DFT results

Ti5Si3 [P63/mcm], Mn5Si3-type phase, stretched in the [0001] direction under uniaxial stress conditions
functional: r2SCAN
remark: run without spin, though a magnetic state lies lower at the highest stress; past the first instability in r2SCAN
true tensile stress σ at ε = 10%: 19.4 GPa
true tensile stress σ at ε = 12.5%: 22.1 GPa
true tensile stress σ at ε = 15%: 23.9 GPa
true tensile stress σ at ε = 17.5%: 25.1 GPa
true tensile stress σ at ε = 20%: 25.7 GPa
true tensile stress σ at ε = 22.5%: 25.8 GPa

GaN, B–Ca complex (B_{Ga}–Ca_{Ga}), charge 0, spin 1/2, about Cs symmetry, nucleus: B with 3 N at 1.45 to 1.54 Å, part of the defect, 2.9 Å from the atom with the most spin
functional: HSE06
remark: in a test radical the isotropic part was over 25% off the all-electron value
A(¹¹B) principal value (smallest in magnitude): -0.66 MHz
principal ¹¹B hyperfine coupling constant with the second-largest absolute value: -0.79 MHz
¹¹B hyperfine tensor eigenvalue of largest magnitude: 1.15 MHz
core-polarization correction to the ¹¹B Fermi-contact hyperfine coupling: 0.66 MHz

indium gallium oxide (amorphous, 2 In per 1 Ga), Ga atom (neighbours O at 1.90, 1.93, 1.94 and 2.06 Å; H at 1.57 Å; nearest metal Ga at 3.04 Å; 1.57 Å from the defect) at an O vacancy holding one H (charge -1; as H on metal; the missing O was bonded to 1 In and 2 Ga; nearest metals In at 1.5 Å, Ga at 2.1 Å, Ga at 2.1 Å, In at 3.2 Å and Ga at 3.4 Å)
functional: HSE06 ΔSCF on r²SCAN geometries
remark: not checked against measurements; a learned potential made the glass; the structure isn't a minimum in HSE06; it may ionize in a larger cell; metals trap two of the electrons, and in HSE06 such forms are almost never as stable as charge +1; without the cell's charged background, about 0.2 eV higher per unit of positive charge
Ga 2p BE shift vs. mean Ga BE of the defect-free film: -0.46 eV

quartz (SiO2) [P3221], As–Hf complex (As_{Si}–Hf_{Si}), charge 0, spin 1/2, about C1 symmetry, nucleus: Hf with 5 O at 1.91 to 2.84 Å, part of the defect, 3.24 Å from the atom with the most spin
functional: DD-PBE0 on HSE06 geometries
remark: this charge is never the stable one
Voronoi atomic spin population ρ: 0.000 electrons

hydroxylated monoclinic HfO2(-111), with 2.3 terminal OH and 2.3 bridging OH per nm², recoil ejection of O from the surface, kick along the outward normal to the O atom, which has 3 O-Hf bonds to the surface and lies 1.75 Å below the highest atom, 1.31 nm² cell at 0 K
functional: r²SCAN+rVV10 on r²SCAN geometries
remark: not checked against measurements
unrelaxed binding energy of O (cost of removal as a neutral atom, all atoms fixed): 9.76 eV

reaction Al(C2H5)3(g) + 12 Ti(CH3)Cl3(g) → Ti3Al(s) + 9 TiCl4(g) + 9 C2H2(g) + 33/2 H2(g)
functional: ωB97M-V with measured sublimation enthalpies and rev-vdW-DF2's formation energy of the solid
remark: this method missed its lab check
reaction enthalpy at 298 K: 24.02 eV

diamond-cubic Ge [Fd-3m], Bi on Ge's site next to C on Ge's site, at the measured lattice, charge -1, atom: Bi with 3 Ge at 2.71 to 2.73 Å and 1 C at 2.72 Å, part of the defect
functional: HSE06 ΔSCF on r²SCAN geometries
remark: such values missed their lab check, which had only other elements; one k-point can split like atoms by about 0.3 eV; the frozen core may make Bi's shifts too large
Bi 4f XPS chemical shift vs. Bi on the Ge site (q = +1): -1.04 eV

pristine MgO(100) surface, ligand transfer O* + Hacnac → O-H* + acnac* (acnac = 4-iminopent-2-en-2-olate), which hands acnac to a top Mg atom (originally bonded to 5 O), 1.41 nm² supercell
functional: HSE06-D3(BJ)//r²SCAN+rVV10
remark: not checked against measurements; the ligand ends on another atom
reaction energy from the separated reactants to the product: -1.07 eV